Calculated properties

[PBEsol+DMFT at 600 K with a fixed double counting, paramagnetic] Ti5Ge4 [Pnma]: band gap of the paramagnetic state from DMFT = 0.0 eV, DMFT mass enhancement 1/Z = 1.21, Sommerfeld coefficient γ per formula unit from DMFT = 14.3 mJ/(mol K²), maximum DMFT instantaneous local moment √⟨m_z²⟩ = 1.65 Bohr magnetons, max. long-lived local moment m_z (DMFT, PM phase) = 0.15 Bohr magnetons